First-principles data

1L Sb₂Te₃/In(001) interface
functional: r²SCAN+rVV10
unrelaxed W_sep: 0.432 J/m2
interlayer distance: 3.05 Å
contact work function: 4.09 eV
vacuum level shift on adding the 2D layer: 0.162 eV

1L antimonene/NiTe₂ interface
functional: r²SCAN+rVV10
unrelaxed W_sep: 0.302 J/m2
interlayer distance: 3.26 Å
contact work function: 4.67 eV
vacuum level shift on adding the 2D layer: -0.376 eV